First-principles data

gas-phase reaction SbI3 + NH3 → SbI2(NH2) + HI by ωB97M(2)//ωB97M-V (remark: not checked against measurements; the saddle lies below the separated products; the barrier from the reactants' complex may be much higher) => ΔH^‡ at 298 K for one step, referenced to isolated reactants 72.0 kJ mol⁻¹
gas-phase reaction ZnMe(NHEt) → ZnMe(NH2) + C2H4 by ωB97M(2)//PBE0-D3(BJ) (remark: not checked against measurements) => ΔH^‡(298 K), single step 267.2 kJ mol⁻¹